silicon (100) surface in the 2×1 reconstruction with one chlorine atom bonded to each dimer atom, surface Si atom (bonded to 3 Si, and to O of the adsorbate; 1.9 Å below the adsorbate-free surface's top heavy atom) beside reacted BuPO3H2 (bonded to the surface, from which Cl came loose), coverage 0.42 per nm²; r2SCAN ΔSCF on r2SCAN+rVV10 geometries (remark: its lab check passed, but had no case like this; other products may be lower); binding energy Eb of the silicon 2p3/2 level with respect to the vacuum level of the surface without adsorbates (calibrated to one measured line): 106.18 eV; Si 2p3/2 BE shift from the substrate signal: 1.25 eV; Si 2p3/2 CLS in the initial-state approximation, relative to the substrate peak: 0.96 eV; final-state relaxation term in BE(Si 2p3/2) − BE(substrate Si 2p3/2): 0.29 eV
clean β-Si3N4(0001) slab, surface Si atom (bonded to H and 3 N; 0.2 Å below the adsorbate-free surface's top heavy atom) beside reacted SiH3(NMe2) (split into C2H8NSi (on N and Si) and H (on Si)), coverage 0.67 per nm²; HSE06 ΔSCF on r2SCAN+rVV10 geometries (remark: its lab check passed, but had no case like this; the surface is metastable, as it has a lower form; other products may be lower); binding energy Eb of the silicon 2p3/2 level with respect to the vacuum level of the surface without adsorbates (calibrated to one measured line): 107.22 eV; Si 2p3/2 BE shift from the substrate signal: 0.41 eV
clean GaN(10-10), Si atom (in C4H13N2Si; bonded to H and 2 N, and to N of the surface) of reacted SiH(NMe2)3 (split into C4H13N2Si (on Ga and N) and C2H6N (on Ga)), coverage 1.01 per nm²; PBEsol ΔSCF on r2SCAN+rVV10 geometries (remark: its lab check passed, but had no case like this; other products may be lower); binding energy Eb of the silicon 2p3/2 level with respect to the vacuum level of the surface without adsorbates (calibrated to one measured line): 106.40 eV
clean Cu(111), Si atom (bonded to 2 H and 2 N, and to 2 Cu of the surface) of intact adsorbed SiH2(NHtBu)2, coverage 0.67 per nm²; r2SCAN ΔSCF on r2SCAN+rVV10 geometries (remark: its lab check passed, but had no case like this); Si 2p3/2 binding energy (referenced to the Fermi level, calibrated to one measured line): 100.88 eV
(2×1)-reconstructed Si0.5Ge0.5(100) with each dimer atom capped by a single H, surface Si atom (bonded to 3 Ge, and to W of the adsorbate; 0.1 Å below the adsorbate-free surface's top heavy atom) beside the adsorbed product of the step Si-H* + WF6 → Si-WF5* + HF, coverage 0.82 per nm²; HSE06 ΔSCF on r2SCAN+rVV10 geometries (remark: its lab check passed, but had no case like this; one random arrangement of the alloy; the product may have lower forms; less sure, as electrons probably drifted into a level that the hole pulls down); binding energy Eb of the silicon 2p3/2 level with respect to the vacuum level of the surface without adsorbates (calibrated to one measured line): 104.19 eV; Si 2p3/2 BE shift from the substrate signal: 0.19 eV
bare anatase TiO2(101), Si atom (bonded to H and 3 N) of intact adsorbed SiH(NMe2)3, coverage 0.86 per nm²; PBEsol ΔSCF on r2SCAN+rVV10 geometries (remark: its lab check passed, but had no case like this; at best metastable, as a reacted form is lower); binding energy Eb of the silicon 2p3/2 level with respect to the vacuum level of the surface without adsorbates (calibrated to one measured line): 107.11 eV
clean TiN(100), Si atom (bonded to 3 H and N, and to N of the surface) of intact adsorbed SiH3(NMe2), coverage 0.86 per nm²; PBEsol ΔSCF on r2SCAN+rVV10 geometries (remark: its lab check passed, but had no case like this); Si 2p3/2 binding energy (referenced to the Fermi level, calibrated to one measured line): 101.48 eV
(101) facet of SiO2 in the α-cristobalite phase capped with 4.9 F per nm², surface Si atom (bonded to 3 O, and to N of the adsorbate; 1.8 Å below the adsorbate-free surface's top heavy atom) beside reacted Zr(NMe2)4 (split into C6H18FN3Zr (with F from the slab, on O and Si) and C2H6N (on Si)), coverage 0.61 per nm²; r2SCAN ΔSCF on r2SCAN+rVV10 geometries (remark: its lab check passed, but had no case like this; other products may be lower); binding energy Eb of the silicon 2p3/2 level with respect to the vacuum level of the surface without adsorbates (calibrated to one measured line): 109.12 eV; Si 2p3/2 BE shift from the substrate signal: -0.66 eV; Si 2p3/2 CLS in the initial-state approximation, relative to the substrate peak: -0.35 eV; final-state relaxation term in BE(Si 2p3/2) − BE(substrate Si 2p3/2): -0.31 eV
clean Ta(110), Si atom (in ClH2Si; bonded to 2 H and Cl, and to 3 Ta of the surface) of the adsorbed product of the step SiH2Cl2 → SiH2Cl* + Cl*, coverage 0.81 per nm²; RPBE ΔSCF on r2SCAN+rVV10 geometries (remark: its lab check passed, but had no case like this; the product may have lower forms); Si 2p3/2 binding energy (referenced to the Fermi level, calibrated to one measured line): 100.11 eV
amorphous Si2N2O terminated with 1.7 NH2, 3.4 OH and 3.4 NH per nm², surface Si atom (bonded to 2 O and N, and to C of the adsorbate; 1.7 Å below the adsorbate-free surface's top heavy atom) beside reacted CO (turned into CH2NO (with NH2 from the slab, on Si)), coverage 0.85 per nm²; r2SCAN ΔSCF on r2SCAN+rVV10 geometries (remark: its lab check passed, but had no case like this; one small patch, and a learned potential made the glass; the surface is metastable, as it has a lower form; other products may be lower); binding energy Eb of the silicon 2p3/2 level with respect to the vacuum level of the surface without adsorbates (calibrated to one measured line): 106.85 eV; Si 2p3/2 BE shift from the substrate signal: 0.19 eV; Si 2p3/2 CLS in the initial-state approximation, relative to the substrate peak: 0.06 eV; final-state relaxation term in BE(Si 2p3/2) − BE(substrate Si 2p3/2): 0.13 eV
clean Pt(111), Si atom (in ClH2Si; bonded to 2 H and Cl, and to Pt of the surface) of the adsorbed product of the step SiH2Cl2 → SiH2Cl* + Cl*, coverage 0.94 per nm²; PBEsol ΔSCF on r2SCAN+rVV10 geometries (remark: its lab check passed, but had no case like this; the program warned about the relaxation's electronic state; the product may have lower forms); Si 2p3/2 binding energy (referenced to the Fermi level, calibrated to one measured line): 100.15 eV
clean 4H-SiC(11-20) surface, surface Si atom (bonded to 3 C, and to C of the adsorbate; 0.1 Å below the adsorbate-free surface's top heavy atom; Si-C 1.80 to 1.94 Å, Si-adsorbate C 1.88 Å) beside intact adsorbed aniline, coverage 0.93 per nm²; PBEsol ΔSCF on r2SCAN+rVV10 geometries; binding energy Eb of the silicon 2p3/2 level with respect to the vacuum level of the surface without adsorbates (calibrated to one measured line): 104.82 eV; Si 2p3/2 BE shift from the substrate signal: -0.75 eV